{"formula": "Cd4 Hg4 Se1 Te7", "sg": "P3m1", "case": "ε_biax = +2.4% in the (10-10) plane", "xc": "SevenNet-l3i5 (machine-learned potential)", "energy difference ΔE with respect to the unstrained lattice [meV/atom]": 6.501, "average in-plane normal stress (+ tensile, − compressive) [GPa]": 1.205}
{"formula": "Ge2 Pb1 Si1", "sg": "P3m1", "case": "-0.8% uniaxial strain parallel to [1-100]", "xc": "MACE-MPA-0 (machine-learned potential)", "energy difference ΔE with respect to the unstrained lattice [meV/atom]": 0.305, "stress along the uniaxial loading direction (positive for tension) [GPa]": -0.459}
{"formula": "Cd1 Ni1 O2", "sg": "R-3m", "case": "ε_biax = +2.4% in the (0001) plane", "xc": "PET-OMat-S (machine-learned potential)", "energy difference ΔE with respect to the unstrained lattice [meV/atom]": 10.68, "average in-plane normal stress (+ tensile, − compressive) [GPa]": 5.902}
{"formula": "Mo3 S7 Te1 W1", "sg": "P3m1", "case": "ε_biax = -1% in the (0001) plane", "xc": "GFN1-xTB (tight binding)", "energy difference ΔE with respect to the unstrained lattice [meV/atom]": 2.200, "average in-plane normal stress (+ tensile, − compressive) [GPa]": -2.052}
{"formula": "GaAl5As6", "sg": "Pmm2", "case": "+1% uniaxial strain along [010]", "xc": "GFN1-xTB (tight binding)", "energy difference ΔE with respect to the unstrained lattice [meV/atom]": 0.516, "stress along the uniaxial loading direction (positive for tension) [GPa]": 0.746}
{"formula": "half-Heusler LiMgP", "case": "+0.5% uniaxial strain parallel to [110]", "xc": "PET-OMat-S (machine-learned potential)", "energy difference ΔE with respect to the unstrained lattice [meV/atom]": 0.139, "stress along the uniaxial loading direction (positive for tension) [GPa]": 0.498}
{"formula": "TaNb2V3N6", "sg": "Pm", "case": "-3% uniaxial strain along [010]", "xc": "PET-OMat-S (machine-learned potential)", "energy difference ΔE with respect to the unstrained lattice [meV/atom]": 16.86, "stress along the uniaxial loading direction (positive for tension) [GPa]": -18.57}
{"formula": "Ga4 P3 Sb1", "sg": "Amm2", "case": "[100] axis strained by +1.5%, remaining dimensions unchanged", "xc": "PET-OMAD-S (machine-learned potential)", "energy difference ΔE with respect to the unstrained lattice [meV/atom]": 1.833, "stress along the uniaxial loading direction (positive for tension) [GPa]": 1.778}
{"formula": "cubic cadmium sulphide", "sg": "F-43m", "case": "+2% uniaxial strain parallel to [111]", "xc": "MS2", "energy difference ΔE with respect to the unstrained lattice [meV/atom]": 1.762, "stress along the uniaxial loading direction (positive for tension) [GPa]": 1.308}
{"formula": "cubic perovskite KTO", "case": "ε_biax = +2.4% in the (111) plane", "xc": "MACE-MPA-0 (machine-learned potential)", "energy difference ΔE with respect to the unstrained lattice [meV/atom]": 14.94, "average in-plane normal stress (+ tensile, − compressive) [GPa]": 7.499}
{"formula": "gamma-magnesium hydride", "case": "ε_biax = +2% in the (001) plane", "xc": "vdW-DF-cx", "energy difference ΔE with respect to the unstrained lattice [meV/atom]": 2.297, "average in-plane normal stress (+ tensile, − compressive) [GPa]": 1.747}
{"formula": "BAs", "sg": "P63/mmc", "case": "+1.5% biaxial strain in the (0001) plane", "xc": "DFT-LDA", "energy difference ΔE with respect to the unstrained lattice [meV/atom]": 10.99, "average in-plane normal stress (+ tensile, − compressive) [GPa]": 6.648}
{"formula": "ZrCo6Ge3Si3", "sg": "P-6m2", "case": "+2% biaxial strain in the (0001) plane", "xc": "DFT (PBEsol)", "energy difference ΔE with respect to the unstrained lattice [meV/atom]": 10.95, "average in-plane normal stress (+ tensile, − compressive) [GPa]": 6.877}
{"formula": "Co4 Fe2 Mn1 Ni5", "sg": "Pmmm", "case": "+1.2% uniaxial strain parallel to [001]", "xc": "DFT (PBEsol)", "remark": "doubtful", "energy difference ΔE with respect to the unstrained lattice [meV/atom]": 0.750}
{"formula": "Mo1 S2 Se2 W1", "case": "2D sheet, uniaxially strained by +3.2% along a shortest lattice vector", "xc": "Stillinger-Weber (force field)", "energy difference ΔE with respect to the unstrained lattice [meV/atom]": 10.04, "uniaxial stress (tension positive) [N/m]": 3.307}
{"formula": "hafnium titanate (HfTiO4)", "sg": "I-4m2", "case": "ε_biax = +1% in the (110) plane", "xc": "RPBE", "energy difference ΔE with respect to the unstrained lattice [meV/atom]": 1.488, "average in-plane normal stress (+ tensile, − compressive) [GPa]": 1.787}